Simulation summary

| Crystal | Symmetry | Theory | Result | experimental value |
|---|---|---|---|---|
| ScCo2Sn | Fm-3m | DFT (r2SCAN) | magnetization M 0.00 μ_B/atom | saturation moment per atom = 0.255 μB (at 4.2 or 5 K) |
| hexagonal SnRhTh | P-62m, No. 189 | DFT (r2SCAN) | magnetization M 0.00 μ_B/atom | - |
| rhombohedral CsIBr2 | R-3m, No. 166 | hybrid DFT (HSE06) | calculated band gap Eg 2.79 eV | - |
| tetragonal Pb2InSc | P4/mmm, No. 123 | DFT (r2SCAN) | calculated band gap Eg 0.00 eV | - |
| tetragonal CuCa2H6 | I4/mmm, No. 139 | isotropic Eliashberg theory in PBEsol | isotropic Migdal–Eliashberg critical temperature 4.7 K | - |
| cubic Al2RhRu | Fm-3m, No. 225 | DFT (r2SCAN) | ΔHf -0.99 eV atom⁻¹ | - |
| monoclinic Ti8Nd8O19Se9 | Pm, No. 6 | DFT (r2SCAN) | ρ 5.66 g/cm3 | - |
| LiAcMo3O8 | P3m1 | r²SCAN+U | magnetization M 0.00 μ_B/atom | - |
| LiMg2Pd5B2 | P4/mbm | DFT (r2SCAN) | magnetization M 0.00 μ_B/atom | - |
| tetragonal Al3CuY | I4mm, No. 107 | DFT (r2SCAN) | ρph(300 K) along the best-conducting direction (r2SCAN) 10.09 uOhm cm; resistivity ratio of the least conductive to the most conductive direction at the r2SCAN level 1.82; ρph(77 K) from Ziman's formula with r2SCAN 1.66 uOhm cm; temperature coefficient of the phonon-limited resistivity at 300 K in r2SCAN 0.378 % per K; r2SCAN Drude scattering time τ at 300 K 18.8 fs; Drude plasma frequency calculated with r2SCAN 4.69 eV | - |
| hexagonal NbKTeS | P63mc, No. 186 | DFT (r2SCAN) | mean atomic volume 24.0 Å³ per atom | - |
| monoclinic AlHgCuBr6 | C2, No. 5 | hybrid DFT (HSE06) | calculated band gap Eg 2.54 eV | - |
| rhombohedral ZrCl3 | R-3c, No. 167 | r²SCAN+D4, from the optical spectrum | free-carrier plasma energy 2.67 eV | - |
| orthorhombic Sn2K2SbAs | Pmc21, No. 26 | DFT (r2SCAN) | magnetization M 0.00 μ_B/atom | - |
| trigonal PtBiI | P3m1, No. 156 | r²SCAN+D4 | mean atomic volume 28.7 Å³ per atom | - |
| SrPdIn | Pnma | DFT (r2SCAN) | mean atomic volume 24.9 Å³ per atom | - |
| CaCN2 | P63/mmc | DFT (r2SCAN) | high-frequency dielectric constant ε∞ 3.19; min ω_opt(Γ) 34 1/cm; highest zone-centre vibrational frequency including the LO shift 2222 1/cm | - |
| hexagonal AgSrAs | P63/mmc, No. 194 | hybrid DFT (HSE06) | calculated band gap Eg 0.36 eV | - |
| hexagonal HCl | P63/m, No. 176 | PBE+D3 | ρ 1.48 g/cm3 | HCl (cubic, Fm-3m): density = 1.48 g/cm³ (98.36 K) |
| rhombohedral Al7Pd2La3 | R-3m, No. 166 | DFT-PBEsol | ΔHf -0.68 eV atom⁻¹ | - |
| orthorhombic ZnMgO2 | Pmc21, No. 26 | a calculation of effective masses (r²SCAN on HSE06's structure, without spin-orbit coupling) | minimum eigenvalue of the hole effective-mass tensor 1.29 m0; mh* along the heaviest direction 18.85 m0; splitting between the top two valence bands at the VBM 0.03 eV; minimum energy separation to the next conduction band for states near the CBM 3.95 eV; smallest energy separation to the next band among states near the valence band maximum 0.01 eV | - |
| cubic InAuLiNa | F-43m, No. 216 | DFT (r2SCAN) | ΔHf -0.37 eV atom⁻¹ | - |
| tetragonal Be2B2O3 | I41/amd, No. 141 | DFT (r2SCAN) | mean atomic volume 6.9 Å³ per atom | - |
| cubic Ta3N4 | Pm-3m, No. 221 | r²SCAN, from the optical spectrum | free-carrier plasma energy 7.78 eV | - |